First-principles data

Q: What does PBEsol give for the point defect S$_\text{O}$ (next to 2 Ta) in trigonal Ba$_3$NaO$_9$Ta$_2$ in P-3m1, #164 (1 in every 18 substituted)?
A: The substitution energy E$_{sub}$ is 2.59 eV.

Task: estimate the PBEsol result for the point defect Cd$_\text{In}$ (site 2 of 3) in monoclinic In$_5$Se$_6$ in C2/m, #12 (1 in every 15 substituted).
Answer: substitution energy E$_{sub}$ -0.08 eV